Task: estimate the transition-state theory on ωB97M-V//r2SCAN+rVV10 result for the reaction C6H13S* + H* → HexSH at a full inhibitor layer of hexanethiol (bound by HexSH + OH* → C6H13S* + H2O; 4.5 per nm²) on amorphous Al₂O₃ with 7.2 OH/nm² (1.11 nm² supercell) (remark: r2SCAN+rVV10 missed its lab check on layers' densities and losses; one patch of a glass that a learned potential made; the slab has a lower form).
Answer: Arrhenius activation energy Ea,f of the forward step, T = 250 °C 1.06 eV, common logarithm of the forward-reaction rate coefficient in s⁻¹ at 250 °C 3.1, log10 of the rate constant of the reverse reaction in s⁻¹ at 250 °C 4.9, Arrhenius activation energy for product desorption into the gas phase at 250 °C 1.52 eV and 250 °C desorption rate constant of the gaseous product, as log10(k/s⁻¹) 4.7

Q: What does transition-state theory on optB88-vdW//r2SCAN+rVV10 give for the reaction C2H5O* + H* → EtOH at a full inhibitor layer of ethanol (bound by EtOH + OH* → C2H5O* + H2O; 5.9 per nm²) on amorphous HfO2 with 6.7 OH per nm² (1.19 nm² cell) (remark: r2SCAN+rVV10 missed its lab check on layers' densities and losses; one patch of a glass that a learned potential made)?
A: The Arrhenius activation energy Ea,f of the forward step, T = 250 °C is 0.43 eV, the common logarithm of the forward-reaction rate coefficient in s⁻¹ at 250 °C is 9.6, the log10 of the rate constant of the reverse reaction in s⁻¹ at 250 °C is 10.3, the Arrhenius activation energy for product desorption into the gas phase at 250 °C is 0.77 eV and the 250 °C desorption rate constant of the gaseous product, as log10(k/s⁻¹) is 9.8.

Q: What does transition-state theory on ωB97M-V//r2SCAN+rVV10 give for the reaction C4H11N* → C4H8 + H2N* + H* at a full inhibitor layer of butylamine (bound by BuNH2 → C4H11N*; 1.7 per nm²) on a-Si₃N₄ with an areal density of 4.3 per nm² for NH₂ and 4.3 per nm² for NH (1.16 nm² supercell) (remark: r2SCAN+rVV10 missed its lab check on layers' densities and losses; its edge-sharing tetrahedra may be unusually reactive; one patch of a glass that a learned potential made; other bonds change too; the initial surface has a lower form; the slab has a lower form)?
A: The Arrhenius activation energy Ea,f of the forward step, T = 250 °C is 1.23 eV and the common logarithm of the forward-reaction rate coefficient in s⁻¹ at 250 °C is 1.0.

Q: What does transition-state theory on ωB97M-V//r2SCAN+rVV10 give for the reaction C2H5O* → C2H4 + O* + H* at a full inhibitor layer of ethanol (bound by EtOH + OH* → C2H5O* + H2O; 4.7 per nm²) on amorphous Ta₂O₅ with 4.7 OH/nm² (1.27 nm² supercell) (remark: r2SCAN+rVV10 missed its lab check on layers' densities and losses; one patch of a glass that a learned potential made; the slab has a lower form)?
A: The Arrhenius activation energy Ea,f of the forward step, T = 250 °C is 2.19 eV, the common logarithm of the forward-reaction rate coefficient in s⁻¹ at 250 °C is -8.4, the log10 of the rate constant of the reverse reaction in s⁻¹ at 250 °C is 3.3, the Arrhenius activation energy for product desorption into the gas phase at 250 °C is 0.26 eV and the 250 °C desorption rate constant of the gaseous product, as log10(k/s⁻¹) is 12.3.